Calculated properties

formula & system & theory & remark & result \\
\hline
parallel bilayer of CdI2-type ZnI2 with its upper layer shifted 5/12 of the cell's long diagonal from AbC CaB stacking & ABC notation read from the bottom, anion planes capitalized, AbC AbC reached at 1/3 & r2SCAN+rVV10 & not checked against measurements & energy relative to AbC AbC stacking 7.17 meV per unit cell; interlayer spacing between the facing atomic planes 3.638 Å \\
PtSSe on ZrS2 with the Se plane at the interface (Se-Pt-S upward), AbC BcA stacking & registry given bottom first, anions in caps, strained to a shared lattice constant a & HSE06-D3(BJ) on r2SCAN+rVV10 geometries & not checked against measurements; sensitive to the layer spacing, which this method didn't relax & energy relative to AbC AbC stacking 33.63 meV per unit cell \\
a parallel bilayer of MgCl2 on SnS2 midway between AbC AbC and AbC BcA stacking & sites lettered from the bottom, anions in capitals, strained to a common lattice & HSE06-D3(BJ) on r2SCAN+rVV10 geometries & not checked against measurements; sensitive to the layer spacing, which this method didn't relax & energy relative to AbC AbC stacking 15.09 meV per unit cell \\
PtSSe on PtSe2 with the S plane at the interface (S-Pt-Se upward), AbC BcA stacking & registry given bottom first, anions in caps, strained to a shared lattice constant a & rev-vdW-DF2 & not checked against measurements; sensitive to the choice of valence shells & energy relative to AbC AbC stacking 71.63 meV per unit cell; interlayer spacing between the facing atomic planes 2.985 Å \\
ZrSSe on ZrS2 with the Se plane at the interface (Se-Zr-S upward), AbC BcA stacking & registry given bottom first, anions in caps, strained to a shared lattice constant a & rev-vdW-DF2 & not checked against measurements; sensitive to the choice of valence shells & energy relative to AbC AbC stacking 31.87 meV per unit cell; interlayer spacing between the facing atomic planes 3.112 Å \\